Computed values

compound; symmetry; case; method; remark; result
ZnInGaO4 (indium gallium zinc oxide); R3m; platinum interstitial defect; r²SCAN with HSE06 band edges; "a further charge may be stable; a lower state may be missing"; "highest stable charge q 4 e; minimum stable charge q_min 2 e"
aqueous Ga–As oxidation reaction between H2O2 and the GaCl2(H2O)–AsH2 molecular cluster model of GaAs; -; with 3 extra water molecules treated explicitly, 1 mol L⁻¹ etchant, oxidation via a multistep mechanism; PBE0-D3(BJ)/SMD//B3LYP-D4; "this method missed its lab check; in ωB97M-V/SMD it lies below a neighboring minimum, so is no barrier from that side; includes the metal's uptake of water; the metal may hold too few waters"; ΔG_TS2 relative to the free reactants (Ga-As breaking, T = 25 °C) -260.9 kJ/mol
the gas-phase dissociative ionization e⁻ + B(allyl)Cl2 → BCl2 + allyl⁺ + 2 e⁻; -; -; CCSD(T)//ωB97X-D3(BJ); not checked against measurements; 0 K thermochemical limit for the reaction 11.91 eV
the reaction Si2H6* → 2 SiH3* on Si-terminated CoSi2(111) precovered with 1.8 PF3 per nm²; -; 1.12 nm² cell; optB88-vdW//rev-vdW-DF2; the same calculation in rev-vdW-DF2 missed its lab check on clean surfaces' barriers; "activation barrier relative to the adsorbed reactant 0.92 eV; E_a of the reverse step, with the products adsorbed apart as the reference 2.02 eV; E_TS relative to the gas-phase reactant 0.39 eV; difference in gas-referenced transition-state energy between the covered and clean surfaces (covered − clean) -0.05 eV"
reaction of HF with Ge(OH)2F–SiH3 (model compound for SiGe) that cleaves the Ge–Si linkage in aqueous solution; -; plus 3 explicit H2O, etchant conc. 1 M, proceeding directly with no adduct on a path other than the lowest found; LC-ωPBE-D3(BJ)/SMD//B3LYP-D4; "this method missed its lab check; ωB97M-V's barriers for Ge and SiGe are far above those from measured etch rates"; maximum Gibbs energy rise from the reactants or any minimum to a later transition state at 25 °C 201.4 kJ/mol
Ti(NMe2)4 adsorbed on amorphous Si3N4 with 4.3 NH2 and 4.3 NH per nm²; -; non-dissociative adsorption, θ = 0.86 nm⁻²; rev-vdW-DF2//r²SCAN+rVV10; "not checked against measurements; partly dissociated, with a bond stretched by over 18%; one small patch, and a learned potential made the glass; the surface is metastable, as it has a lower form; a bond of the surface opens"; adsorption energy, negative when adsorption is favourable -1.04 eV
gas-phase dissociative ionization e⁻ + SiH3(NEtMe) → SiH3⁺ + NEtMe + 2 e⁻; -; -; r²SCAN-D4//ωB97X-D3(BJ); not checked against measurements; 0 K thermochemical limit for the reaction 11.75 eV
bare (110) face of molybdenum; -; "reaction Ru(EtCp)2 → C14H17Ru* + H* (by C-H scission; Ru(EtCp)2 = bis(ethylcyclopentadienyl)ruthenium) at a full inhibitor layer of butanal (bound by butanal → C4H7O* + ½ H2; 5.9 per nm²), A = 1.54 nm², P = 10 Pa"; transition-state theory on optB88-vdW//r²SCAN+rVV10; "not checked against measurements; a higher saddle may lie on the way; the inhibitors move aside, over an unknown barrier; with estimated vibrations"; "Arrhenius E_a of the reaction from the adsorbed state at 250 °C 2.87 eV; log10 of the rate constant from the adsorbed state in s⁻¹ at 250 °C -14.8; common logarithm of the rate coefficient for the reverse process (per second) at 250 °C 7.4; base-10 logarithm of the reactive sticking coefficient, 250 °C -26.6"
monoclinic hafnium oxide; P21/c; boron replacing hafnium, charge state -1, off-site B (interstitial–vacancy-like), free-carrier scattering neglected, defect concentration 1×10²⁰ cm⁻³, 300 K, RTA; HSE06 (partly with r²SCAN force constants) + T-matrix and Boltzmann transport; "the same calculation in r2SCAN missed its lab check on dopants that give free carriers; the defect's scattering is probably a little low; the host's anharmonic force constants fit less well than usual"; "phonon frequency at 50% cumulative lattice thermal conductivity 2.1 THz; MFP at the 50% point of the phonon thermal conductivity accumulation function 33 nm"
reaction of HCl with Ge(OH)2F–OGe(OH)3 (model compound for GeO2) that cleaves the Ge–O linkage in aqueous solution; -; 3 additional explicit water molecules, 1 M preassociated etchant, associative pathway; ωB97M-V/C-PCM//B3LYP-D4; this method missed its lab check; Gibbs energy ΔG of the post-reactive complex relative to the reactants at infinite separation (25 °C) 8.9 kJ/mol
the gas-phase ion-pair formation e⁻ + MoOCl(OH) → MoO(OH)⁺ + Cl⁻ + e⁻; -; -; CCSD(T)//ωB97X-D3(BJ); "not checked against measurements; some of this molecule's thresholds have a large triples correction"; 0 K thermochemical limit for the reaction 8.74 eV
gas-phase dissociative ionization e⁻ + InMe(OMe)2 → InMe(OMe)⁺ + OCH3 + 2 e⁻; -; -; CCSD(T)//ωB97X-D3(BJ); not checked against measurements; 0 K thermochemical limit for the reaction 9.79 eV